{"compound": "reaction RhO(EtCp)* → Rh(EtCp)* + O* on Rh(100)", "method": "harmonic transition-state theory on optB88-vdW//rev-vdW-DF2", "remark": "the same calculation in rev-vdW-DF2 missed its lab check on barriers", "log10 of the backward rate constant in s⁻¹ (300 °C, per site at unit coverages)": 8.0}
{"compound": "hafnium boride HfB2", "space_group": "P6/mmm", "system": "vacancy-assisted Sc migration, substitutional on the Hf site, paired with V_Hf", "method": "RPBE on r2SCAN geometries", "remark": "not checked against measurements; activation energies built on it missed their lab check", "migration barrier (within the (001) plane) [eV]": 6.20, "upper bound on the migration barrier (in all three dimensions) [eV]": 8.55, "top of the highest hop in which the guest moves (above the lowest guest-vacancy pair) [eV]": 5.03}
{"compound": "reaction Hf(CH3O)(MeCp)2(CH3)(g) + SiH2Cl2(g) → HfSi(s) + 2 cyclo[C(CH2)CHCHCHCH](g) + HCHO(g) + H2(g) + CH4(g) + 2 HCl(g)", "method": "rev-vdW-DF2", "remark": "this method missed its lab check, putting depositions too far uphill", "electronic reaction energy [eV]": 6.50, "reaction free energy with each gas at 1 bar (200 °C) [eV]": 2.74, "reaction free energy with each gas at 1 bar (300 °C) [eV]": 2.06, "reaction free energy with each gas at 1 bar (400 °C) [eV]": 1.38}
{"compound": "Hf–N bond-breaking step in wet etching of surface-oxidized hafnium nitride by aqueous HF with H3O⁺ (Hf(OH)3-NH2 cluster)", "system": "3 extra explicit H2O, [preassociated etchant] = 1 M, via initial coordination of the entering group to the metal", "method": "ωB97M-V/C-PCM//B3LYP-D4", "remark": "this method missed its lab check; the metal has fewer neighbors than in many solids, so may react far more easily than its film; the metal may hold too few waters; ωB97M-V's barriers on metals are below measured ones", "Gibbs energy barrier at 25 °C (largest rise from the reactants or any minimum reached first) [kJ/mol]": 43.8, "log10 of the Eyring rate per bond in s⁻¹ (25 °C, 1 mol/L of preassociated etchant)": 5.1}
{"compound": "bare Mo(110)", "system": "band of the torsion of CH3 bonded to two Mo and Pt (mixed with the symmetric Mo-C stretch of CH3 bonded to two Mo and Pt; one mode per cell) at the reacting site after the step Pt(MeCp)Me3 → Pt(MeCp)Me2* + Me*, 1.1 nm² cell", "method": "r2SCAN+rVV10", "remark": "not checked against measurements; other bonds also changed, which the equation doesn't show; the product may have lower forms", "infrared intensity (per cell, field normal to the surface) [km/mol]": 0.1}
{"compound": "uncharged 180° domain wall in a CuInP2S6-type monolayer of CuInP2Se6", "system": "at +2% biaxial strain, started between two rows of mobile ions, two walls per 4 cells", "method": "DFT-PBEsol", "remark": "not checked against measurements; the wall may be at a saddle, and functionals differ widely", "wall energy (negative if stripes are preferred) [meV/Å]": -4.81, "wall width (from the steepest gradient between rows) [Å]": 5.7, "peak polar displacement between the walls as a share of the uniform layer's": 1.02}
{"compound": "polar Pca2_1 Hf0.5Zr0.5O2(001) slab between the (110) faces of two molybdenum electrodes shorted together", "system": "N = 8 cation planes, ordered solid solution, bcc Mo coherently strained to the film, abrupt single-domain slab, P measured from cubic Fm-3m fluorite, one monolayer of Nb in place of the top electrode's first plane", "method": "RPBE on r2SCAN+rVV10 geometries", "remark": "not checked against measurements", "difference between the polarities in the two interfaces' mean electron barrier (polarized up minus down) [eV]": 0.04, "energy difference between the polarities (polarized up minus down) [J/m²]": 0.39}
{"compound": "gaseous GeO(OH)", "system": "name: hydroxooxogermanium", "method": "binary-encounter-Bethe (BEB) theory on G0W0 levels//ωB97X-D3(BJ)", "remark": "this method missed its lab check", "peak total electron-impact ionization cross section [Å²]": 6.80}
{"compound": "monoclinic HfO2", "space_group": "P21/c", "system": "C on O's site next to Ca on Hf's site, charge 0, spin 1, on the O site with 3 Hf at a mean 2.08 Å, about C1 symmetry, nucleus: Hf with 6 O at 2.10 to 2.17 Å and 1 C at 2.34 Å, 2.34 Å from the atom with the most spin", "method": "DFT-HSE06", "remark": "the isotropic part lacks core polarization", "isotropic ¹⁷⁷Hf hyperfine coupling a [MHz]": 54.6, "axial ¹⁷⁷Hf hyperfine coupling b (A∥ = a + 2b) [MHz]": 5.25}
{"compound": "OH/H-terminated Si0.5Ge0.5(100) (OH on Si and H on Ge of each dimer, alternating sides along the row)", "system": "C atom (in C5H2F6O2; bonded to O and 2 C, and to Ge of the surface) of reacted hexafluoroacetylacetone (enol) (inserted into a surface Ge-Si bond), adsorption density 0.82 nm⁻²", "method": "PBEsol ΔSCF on r2SCAN+rVV10 geometries", "remark": "its lab check passed, but had no case like this; one random arrangement of the alloy; other products may be lower", "core-level C 1s binding energy (from the vacuum level of the adsorbate-free surface, calibrated to one measured line) [eV]": 291.16}
{"compound": "CHCHCHCHCH(ads) on CoSi2(110) with Co/Si termination", "method": "rev-vdW-DF2", "shortest bond from adsorbate C to surface Si [Å]": 1.83, "shortest bond from adsorbate C to surface Co [Å]": 2.04, "longest C-C bond length within the adsorbate [Å]": 1.44}
{"compound": "the aqueous cleavage of the Ga-N bond of GaF2(H2O)-NHGa(OH)2(H2O) (a cluster model of GaN) by H2O2 (keeping its O-O bond)", "system": "3 further explicit waters, etchant at 1 mol/L, a path on which the metal first binds the new group", "method": "PBE0-D3(BJ)/SMD//B3LYP-D4", "remark": "this method missed its lab check; the metal has fewer neighbors than in many solids, so may react far more easily than its film; the metal may hold too few waters; ωB97M-V's barriers on metals are below measured ones; forms with a further bridge, which can be much lower, were left out", "Gibbs energy barrier at 25 °C (largest rise from the reactants or any minimum reached first) [kJ/mol]": 75.0, "log10 of the Eyring rate per bond in s⁻¹ (25 °C, 1 mol/L of etchant)": -0.3}
{"compound": "gas-phase dissociative electron attachment e⁻ + Co(CO)(NO)(NMe3) → Co(CO)(NO)⁻ + NMe3", "method": "ωB97M-V//ωB97X-D3(BJ)", "remark": "not checked against measurements; spin-contaminated", "thermochemical threshold energy at 0 K [eV]": -0.26}
{"compound": "bare (001) surface of monoclinic ZrO2", "system": "etch step HF(g) → F (on 1 Zr) + H (on 1 O), with the surface's Zr-O formed, and Zr-O parted (HF splitting its H-F bond, starting over Zr and O), supercell cross-section 1.07 nm²", "method": "r2SCAN+rVV10", "remark": "not checked against measurements; no saddle was found; the surface is metastable, as it has a lower form", "activation barrier (from the start of the path) [eV]": 0.00}
{"compound": "alpha-quartz GeO2", "space_group": "P3121", "system": "Hf on Ge's site next to Si on Ge's site, charge 0, C1 symmetry, local vibrational mode: the 9th highest of 9, in a phonon gap", "method": "DFT-r2SCAN", "share of the mode's kinetic energy (on an O 1.61 Å from the defect's Si)": 0.24, "share of the mode's kinetic energy (on the defect's Si)": 0.17, "share of the mode's kinetic energy (on an O 1.64 Å from the defect's Si)": 0.12, "share of the mode's kinetic energy (on an O 1.62 Å from the defect's Si)": 0.11, "share of the mode's kinetic energy (on a nearby Ge, the highest in share of 3 such)": 0.09, "share of the mode's kinetic energy (on an O 1.63 Å from the defect's Si)": 0.06}
{"compound": "InGaZnO4", "space_group": "P2/m", "system": "Li on Zn's site next to W on In's site, Ga and Zn ordered in rows, charge 0, spin 1, on the In site with 6 O at a mean 2.19 Å, about C1 symmetry, nucleus: Zn with 4 O at 1.96 to 2.03 Å, 3.55 Å from the atom with the most spin", "method": "DD-PBE0 on HSE06 geometries", "remark": "sensitive to the k-mesh", "quadrupole coupling eQVzz/h of ⁶⁷Zn [MHz]": 7.15, "net spin on the atom (in its Voronoi cell) [electrons]": 0.002}
{"compound": "intermediate of the Ge(OH)F2-SiH3 + HF reaction (SiGe cluster model, Ge–Si cleavage, in water)", "system": "3 further explicit waters, etchant at 1 mol/L, associative path; at this point: adduct", "method": "ωB97M-V/SMD//B3LYP-D4", "Ge-Si Wiberg bond order (bond to the leaving group)": 0.91, "intrinsic atomic orbital charge on the central Ge [e]": 1.42, "intrinsic atomic orbital charge on the leaving Si [e]": 0.44}
{"compound": "Ti", "space_group": "P63/mmc", "system": "suspended (0001)-oriented film, 0.93 nm in thickness,, 4-layer slab", "method": "PBEsol on rescaled r2SCAN geometries", "remark": "this method missed its lab check on elements' work functions; the relaxation wasn't fully converged", "work function [eV]": 4.41}
{"compound": "vitreous ZnSnO3", "system": "reaction Sn-O + H2O → Sn-OH + H-O of one molecule with one Sn-O bond, reaction at one typical 2.03 Å bond, where the attacked Sn has 6 O ligands and the departing O binds 1 Zn and 2 Sn at 106° and 128° to that bond", "method": "r2SCAN+rVV10", "remark": "a learned potential made the glass; the molecule falls apart with no barrier; the attacked bond doesn't fully break", "calculated gap of the cell at Γ (in the product) [eV]": 1.15}
{"compound": "zircon-type ZrSiO4", "system": "defect pair of Al replacing Si and H in an interstitial position, charge 0, C1 symmetry, local vibrational mode: the 2nd highest of 4, a bend or wag of H across its bond to O", "method": "PBEsol at r2SCAN's lattice", "remark": "may lie within the host's longitudinal optical band", "harmonic wavenumber [cm-1]": 1128}
{"compound": "bare Re(0001)", "system": "ordered monolayer of the amine C18H39N (R-NH2 → RNH2*, R = octadecyl)", "method": "BEEF-vdW on rev-vdW-DF2 geometries", "remark": "not checked against measurements; a small difference, which magnifies errors", "reaction energy per added molecule (on going from 3.81 to 4.36 per nm², negative if favourable) [eV]": -0.6, "reaction energy per added molecule (on going from 4.36 to 5.08 per nm², negative if favourable) [eV]": 0.5}
{"compound": "Ti3SiC2", "space_group": "P63/mmc", "system": "interstitial Ir", "method": "RPBE on r2SCAN geometries", "remark": "not checked against measurements", "solution energy (against bulk Ir) [eV]": 0.18}
{"compound": "(2×1)-reconstructed Si(100) surface with each dimer atom capped by one F", "system": "surface F atom (bonded to Hf of the adsorbate; 0.7 Å above the adsorbate-free surface's top heavy atom) beside reacted HfCp(NMe2)3 (split into C9H17FHfN2 (with F from the slab, with no bond to the surface) and C2H6N (on Si)), adsorption density 0.85 nm⁻²", "method": "r2SCAN ΔSCF on r2SCAN+rVV10 geometries", "remark": "its lab check passed, but had no case like this; other products may be lower", "core-level F 1s binding energy (from the vacuum level of the adsorbate-free surface, calibrated to one measured line) [eV]": 689.91}
{"compound": "surface Al(CH3)2Cl splitting into Al(CH3)Cl and CH3, all adsorbed, on Al/Ni-terminated NiAl(110) precovered with 7.5 CH3 per nm²", "system": "cell cross-section 0.94 nm^2", "method": "optB88-vdW//rev-vdW-DF2", "remark": "the same calculation in rev-vdW-DF2 missed its lab check on clean surfaces' barriers; the layer has a lower arrangement that the search missed; the barrier may be far too high, as the path may not begin at the reactant's lowest pose; the saddle has no imaginary mode on a rigid slab; the layer rearranges into a higher form than its reference, and a lower one may exist; it binds differently on the clean surface", "energy of the transition state less that on the clean surface, both relative to the gas [eV]": 1.46}
{"compound": "reduction [TeO2(OH)4]²⁻ + 2 H⁺ + 2 e⁻ = [TeO3]²⁻ + 3 H2O in aqueous solution", "method": "r2SCAN-D4/SMD//B3LYP-D4 with 12 explicit outer waters", "remark": "the method's mean absolute error on like measurements is 0.30 V", "standard reduction potential vs SHE [V]": 0.87}
{"compound": "β-Si3N4(0001) with 6.0 NH2 and 6.0 NH per nm²", "system": "band of the rock of NH2 bonded to Si (2 modes per cell) at the reacting site after the step N-H* + Si(nPr)(OMe)3 → N-Si(nPr)(OMe)2* + MeOH, 1.5 nm² cell", "method": "rev-vdW-DF2", "remark": "not checked against measurements; the product may have lower forms", "infrared intensity (per cell, field normal to the surface) [km/mol]": 24}
{"compound": "reaction N2H4* → 2 NH2* on Ir(111) precovered with 1.9 hfac per nm²", "system": "1.61 nm² cell, hfac: hexafluoroacetylacetonate", "method": "r2SCAN+rVV10//rev-vdW-DF2", "remark": "not checked against measurements; the layer rearranges into a higher form than its reference, and a lower one may exist", "reaction energy (each species adsorbed separately) [eV]": -0.90}
{"compound": "interstitial hydrogen near the interface between HfO2 and Si(001)", "system": "0.8 Å into the amorphous HfO2 from interface 2, the lower (001) face of Si against HfO2, bonded to 1 O at charge +1, bonded to 2 Hf at charge -1", "method": "TASK", "remark": "one site in one model; one charge is only metastable; its rebonding leaves an atom further out short of a bond; the same calculation in HSE06 missed its lab check", "transition level above valence band of Si (+1/0) [eV]": 1.80}
{"compound": "(100) face of bare copper", "system": "ordered monolayer of the thiol C6HF5S (R-SH → RS* + ½ H2, R = pentafluorophenyl), 3.94 molecules/nm², 2 per cell", "method": "rev-vdW-DF2", "remark": "without the metal adatoms that real thiolates bind", "mean number of bonds to the surface [per molecule]": 4, "mean bond length from the molecule's S to the surface's Cu [Å]": 2.34}
{"compound": "gas-phase addition of SiH2Cl2 onto Nb((CH3)3CN)(N(CH3)2)3, yielding the adduct Nb(SiH2ClNC(CH3)3)(N(CH3)2)3Cl", "method": "PBE0-D3(BJ)//ωB97X-D3(BJ)", "remark": "not checked against measurements", "reaction enthalpy at 298 K [kJ/mol]": -85.6}
{"compound": "the gas-phase ion-pair formation e⁻ + As(OH)(OiPr)2 → As(OH)(OiPr)⁻ + OiPr⁺ (rearranged) + e⁻", "method": "PBE0-D3(BJ)//ωB97X-D3(BJ)", "remark": "not checked against measurements", "thermochemical threshold energy at 0 K [eV]": 8.12}
{"compound": "In", "space_group": "I4/mmm", "system": "body-centred tetragonal structure, in shear on (011) along [100], other stresses relaxed", "method": "DFT-PBEsol", "remark": "the same calculation in r2SCAN missed its lab check; in r2SCAN the structure is unstable, or nearly so, even before it's strained; so low a stress is rough, and there may be a later peak; the functionals may not fail in the same way; earlier instabilities weren't tested; the crystal gives way abruptly", "ideal shear strength (first peak of the true stress) [GPa]": 0.14}